DFT results

r2SCAN+rVV10 run on Au2Ga2Te3Se (space group C2) finished: magnetic moment = 0.00 μB per atom
DFT (r2SCAN) run on CuCd2AlTe4 (space group I-42m) finished: shear modulus = 19 GPa, Young's modulus = 50 GPa
DFT (LDA) run on SbAs (space group R3m) finished: formation energy = -0.01 eV per atom
r2SCAN+rVV10 run on Cd8Zn3TcTe12 (space group P1) finished: volume = 32.7 Å³ per atom
DFT (r2SCAN) run on PtSbTe (space group P213) finished: calculated band gap = 0.00 eV
DFT (r2SCAN) run on B16As8P7N (105) surface (space group I-4) (remark: perhaps lowered by a distortion) finished: surface energy = 1.79 J/m²
r2SCAN+rVV10 run on Ag3ZrTe4 (space group P-43m) finished: density = 6.02 g/cm³, energy above competing phases = 91 meV/atom, cohesive energy = 3.52 eV/atom, states at Fermi level = 1.02 per eV per atom
DFT (r2SCAN) run on Ga15CrSi16O48 (space group Cm) finished: formation energy = -2.44 eV per atom